{"formula": "Al(Me-amd)I2 adsorbed on Al-terminated Ni2Al3(10-11)", "case": "Me-amd: N,N'-dimethylacetamidinate", "xc": "rev-vdW-DF2", "remark": "an adsorbate has partly split; some starts fell apart, so it may be short-lived", "vibrational zero-point energy change accompanying adsorption [eV]": 0, "sum of net atomic Bader charges over the adsorbate [e]": -2.67, "change in work function due to adsorption of one adsorbate per 1.21 nm² [eV]": -0.10, "harmonic ν_max of the adsorbate [cm-1]": 3013}
{"formula": "SiBr3CH3 adsorbed on Si-terminated ZrSi2(021) (axes c < a < b)", "xc": "rev-vdW-DF2", "vibrational zero-point energy change accompanying adsorption [eV]": 0.01, "sum of net atomic Bader charges over the adsorbate [e]": -0.06, "change in work function due to adsorption of one adsorbate per 0.92 nm² [eV]": -0.41, "harmonic ν_max of the adsorbate [cm-1]": 3036}
{"formula": "CO2/D0_23-ZrAl3(110) (Al-terminated)", "xc": "rev-vdW-DF2", "vibrational zero-point energy change accompanying adsorption [eV]": -0.01, "sum of net atomic Bader charges over the adsorbate [e]": -1.74, "change in work function due to adsorption of one adsorbate per 1.47 nm² [eV]": 0.32, "harmonic ν_max of the adsorbate [cm-1]": 1251}